TiSi in Pnma, Nb on Ti's site / optB86b-vdW on r²SCAN geometries (remark: not checked against measurements) / dissolution energy of Nb with elemental bulk Nb and Ti as reference states 0.32 eV